Within r²SCAN+rVV10, the (210) surface of antipolar orthorhombic (Pbca) ZrO2 (long axis a, with water at a chemical potential of -1.0 eV from a free molecule's energy at 0 K, lowest termination found) (remark: not checked against measurements) is found to have a surface energy of 1.87 J/m² and a water coverage of 0 H2O per nm².
the (100) surface of polar orthorhombic (Pmn21) HfO2 (with water at a chemical potential of -1.0 eV from a free molecule's energy at 0 K, lowest termination found) was studied in r²SCAN+rVV10 (remark: not checked against measurements), where its surface energy equals 2.21 J/m² and its water coverage equals 0 H2O per nm².